With hybrid DFT (HSE06), we obtain for monoclinic W2SeS2Te (Cm) (remark: doubtful: it includes the strain energy of another functional's geometry) an energy of mixing from W2S3Te and W2Se3Te in the Imm2 structure of 7.762 meV/atom.